Formula, Case, Method, Remark, Ti-site ECoN, Maximum Ti displacement from the ideal position [angstrom], Maximum O displacement from the ideal position [angstrom]
TiO2 in the rutile structure with Er on 2 of the Ti sites and 1 O site left vacant in 12 formula units, "lowest arrangement found, stress-free, space group Pm", r2SCAN+rVV10, not checked against measurements; the rutile cell can't hold a distortion that may lower it; its symmetry isn't settled, 5.1, 0.42, 0.30